Simulation summary

compound	symmetry	case	functional	remark	magnetic moment per atom [Bohr magnetons per atom]
AgMn2InTe4	I-42m	-	HISS	-	0.0
cubic AlTi	#227	-	vdW-DF2	-	0.5
orthorhombic Au5Ru	#65	-	HSE06	doubtful: the cell isn't fully relaxed	0.4
trigonal ordered Cd1.5Hg0.5MnTe3	#156	cell parameters taken from Cd3HgZn2Te6	PBEsol	-	0.8